Simulation summary

Crystal & System & Theory & Remark & Formation energy for q = +2 [eV] & Formation energy for q = +1 [eV] & Formation energy for q = 0 [eV] & Formation energy for q = -1 [eV] \\
\hline
non-crystalline SiO2 & Pt_i center, site-averaged, E_F at VBM, μ_Pt from fcc Pt & r2SCAN meta-GGA & the same calculation in HSE06 failed its lab check; a learned potential made the glass & 1.24 & 1.66 & 3.65 & 8.62 \\